Computed values

| Compound | Symmetry | Case | observed | Functional | Energy of formation [eV/atom] |
|---|---|---|---|---|---|
| TcVB | Cmcm, no. 63 | - | - | DFT (r2SCAN) | -0.59 |
| Pb2TlCsF6 | R3, no. 146 | - | - | r2SCAN+rVV10 | -2.50 |
| Pr3CBr5 | P-1 | - | - | r2SCAN+rVV10 | -1.82 |
| manganese metavanadate | I4_122, no. 98 | - | MnV2O6 (C2/m): formation enthalpy -477.9 kcal/mol (298 K, calorimetry) | DFT (PBE) | -2.14 |
| CoYbH3 | Pm-3m, no. 221 | - | - | DFT (r2SCAN) | -0.53 |
| sodium nitride | Fm-3m, no. 225 | - | - | DFT (r2SCAN) | 0.37 |
| ReLaN3 | Pm-3m, no. 221 | - | - | DFT (r2SCAN) | -0.91 |
| HgBaO2 | P-31m, no. 162 | - | - | DFT (r2SCAN) | -1.72 |
| VAuF7 | P1, no. 1 | - | - | r2SCAN+U | -2.16 |
| NiLi2IO6 | R3, no. 146 | - | - | r2SCAN+U | -1.20 |
| Pt2Fe4MnTi5 | P4/mmm, no. 123 | - | - | DFT (PBE) | -0.49 |
| Fe7O8 | P-1, no. 2 | - | - | r2SCAN+U | -1.47 |
| RuCo2ScB2 | Cmmm, no. 65 | - | - | DFT (PBE) | -0.51 |
| potassium hexafluorocobaltate(III) | P2_1/c, no. 14 | - | - | r2SCAN+U | -2.76 |
| CrNbSi | P-62m, no. 189 | spin-paired calculation | - | DFT (r2SCAN) | -0.45 |
| SrN3Br | P2_1/m, no. 11 | - | - | hybrid DFT (HSE06) | -0.75 |
| Ti7B10N2 | R-3m, no. 166 | - | - | DFT (PBE) | -1.19 |
| BeAs2O6 | I-42m, no. 121 | - | - | DFT (r2SCAN) | -1.61 |
| CoKO2 | P4/nmm, no. 129 | - | - | r2SCAN+U | -1.44 |
| ordered Cs0.5Na0.5NiF3 | Amm2, no. 38 | - | - | r2SCAN+rVV10 | -2.56 |
| LaInGa | P63/mmc | - | - | DFT (r2SCAN) | -0.70 |
| BaYb4O5 | C2/m | - | - | DFT (r2SCAN) | -3.05 |
| OsSBr9 | R3, no. 146 | - | - | r2SCAN+rVV10 | -0.10 |
| GaY3Ge | Pnma, no. 62 | - | - | DFT (r2SCAN) | -0.78 |